| Crystal | Space group | System | Theory | Volume [Å^3/atom] |
|---|---|---|---|---|
| Ruddlesden-Popper O₄SnSr₂ | I4/mmm | -2% uniaxial strain along [110] | HSE06 | 14.7 |
| Zr2PdNiSi4 | Pm | - | r2SCAN | 15.8 |